First-principles data

* 3R-MoSe2 (space group R3m): MACE-MPA-0+D3(BJ) (machine-learned potential) V/N 20.2 A^3/atom
* rhombohedral ordered LiBr0.5Cl0.5 (space group R-3m), superlattice with a 1 + 1 repeat: DFT (r2SCAN) V/N 18.6 A^3/atom
* TaNbSeSTe2 (space group P3m1), 1 + 1 superlattice: r2SCAN+D3(BJ) formation energy per atom -0.76 eV/atom
* trigonal GaIn2Sb3 (space group P3m1): PET-OMat-S (machine-learned potential) formation energy per atom -0.10 eV/atom